Computed values

| compound | space group | case | method | remark | result |
|---|---|---|---|---|---|
| Cs$_{2}$TaOI$_{5}$ | I4mm, #107 | - | TASK | - | hole mass (harmonic mean over directions) 1.108 m_e |
| La3YLu2O9 | P3m1 | -1% biaxial strain in the (10-10) plane | r²SCAN | doubtful | hole mass (harmonic mean over directions) 3.864 m_e |
| SiClF3 | Cmc21 | at 3 GPa | PBEsol+D3(BJ) | doubtful | hole mass (harmonic mean over directions) 2.947 m_e |
| C$_{8}$H$_{6}$ClN | P$\bar{1}$, #2 | - | rVV10 | doubtful | hole mass (harmonic mean over directions) 7.526 m_e |
| zircon-type hafnium silicate | - | +1% uniaxial strain along [001] | AM05 | - | hole mass (harmonic mean over directions) 2.256 m_e; energy relative to the unstrained cell 1.224 meV/atom; uniaxial stress, positive in tension 3.827 GPa |
| AgAlZrTe$_{4}$ | I$\bar{4}$, #82 | - | BEEF-vdW | doubtful | hole mass (harmonic mean over directions) 1.042 m_e |
| Cs3AgH4 | Imm2 | - | HLE16 | doubtful | hole mass (harmonic mean over directions) 1.783 m_e |
| Rb2TaNbO6 | Imm2 | +1.12% shear strain between [010] and [100] | HSE06 | doubtful | hole mass (harmonic mean over directions) 1.602 m_e |